Simulation summary

Compound; System; Method; Remark; Surface-normal component of the infrared intensity per cell [km/mol]
(2×1) Si(001) with H termination everywhere else; band of the rock of SiH3 bonded to Si (2 modes per cell) at the reacting site after the step Si2H6(g) → Si2H5* + H* (at the two atoms of one dimer (bare Si and bare Si)), 2.4 nm² surface cell; r2SCAN+rVV10; "not checked against measurements; this method's intensities are noisy on Si and Ge, and weak ones by twofold or more; the product may have lower forms"; 10
p(2×2) buckled-dimer reconstruction of clean Ge(100); band of the Hf-Cl stretch of Cl bonded to Ge and Hf (one mode per cell) at the reacting site after the step HfCl4 → HfCl3* + Cl*, 1.3 nm² surface cell; PBEsol; "not checked against measurements; the product may have lower forms"; 0.6
clean Ru(0001); "band of the rock of CH3 bonded to Si (mixed with the rock of CH3 bonded to Ru and Si; one mode per cell) at the reacting site before the step Cl* + SiMe3* → SiMe3Cl (earlier: SiMe3Cl dissociates at its bond to Cl), 1.0 nm² surface cell"; r2SCAN+rVV10; not checked against measurements; 0.6
amorphous SiO2 with 4.1 OH per nm²; band of the O-H stretch of OH bonded to Si (2 modes per cell) at the reacting site before the step O-H* + Si(nPr)(OMe)3 → O-Si(nPr)(OMe)2* + MeOH, 1.5 nm² cell; PBEsol; "not checked against measurements; one small patch, and a learned potential made the glass"; 67
clean (-111) surface of HfO2 in the monoclinic phase; "band of the skeletal bend at Mo bonded to Cl and four O (mixed with the skeletal bend at Hf bonded to seven O; one mode per cell) at the reacting site after the step MoO2Cl2 → MoO2Cl* + Cl*, 1.3 nm² surface cell"; PBEsol; "not checked against measurements; the product may have lower forms"; 25
β-Si3N4(0001) functionalized with NH2 at 6.0/nm² and NH at 6.0/nm²; "band of the C-H stretch of CH3 bonded to N (the lower in wavenumber of 2 such; 2 modes per cell) at the reacting site after the step N-H* + SiMe2(NMe2)2 → N-SiMe2(NMe2)* + HNMe2, 1.5 nm² surface cell"; rev-vdW-DF2; "not checked against measurements; the product may have lower forms"; 120
clean Si0.25Ge0.75(001)-2×1; band of the Si-H stretch of SiH bonded to two Ge and Si (one mode per cell) at the reacting site after the step GeH4(g) → GeH3* + H* (at the two atoms of one dimer (bare Si and bare Si)), 2.5 nm² surface cell; rev-vdW-DF2; "not checked against measurements; the product may have lower forms"; 17
clean Co(0001); "band of the in-plane vibration of H bonded to three Co (the lower in wavenumber of 2 such; one mode per cell) at the reacting site after the step EtSH → SEt* + H* (EtSH dissociates at a bond to H), 0.8 nm² surface cell"; rev-vdW-DF2; "not checked against measurements; the product may have lower forms"; 0.0
(10-10) surface of AlN with one NH2 group bonded to each outermost aluminum and one hydrogen atom to each outermost nitrogen; band of the scissor of NH2 bonded to Al (2 modes per cell) at the reacting site after the step N-H* + Hf(NMe2)4 → N-Hf(NMe2)3* + HNMe2, 0.9 nm² surface cell; PBEsol; "not checked against measurements; the product may have lower forms"; 14
hydroxylated (111) surface of bixbyite In2O3 with a bridging OH density of 3.4 nm⁻²; band of the symmetric Hf-Cl stretch of Cl bonded to Hf (one mode per cell) at the reacting site after the step O-H* + HfCl4 → O-HfCl3* + HCl, 1.8 nm² surface cell; r2SCAN+rVV10; "not checked against measurements; the product may have lower forms; less sure, as it couples to atoms that were held"; 11
fluorinated rutile TiO2(110), with 5.2 terminal F and 5.2 bridging F per nm²; "band of the skeletal bend at Ti bonded to two F and four O (mixed with the symmetric Ti-F stretch of F bonded to two Ti; motion of the slab's own bonds; 3 modes per cell), 1.1 nm² surface cell"; r2SCAN+rVV10; "not checked against measurements; one of several forms of this termination; less sure, as it couples to atoms that were held"; 70
clean Cu(111); "band of the skeletal bend at NH bonded to C and two Cu (mixed with the bend of NH bonded to C and two Cu; one mode per cell) at the reacting site after the step aniline → NHPh* + H* (aniline dissociates at a bond to H), 0.9 nm² surface cell"; rev-vdW-DF2; "not checked against measurements; the product may have lower forms"; 1.6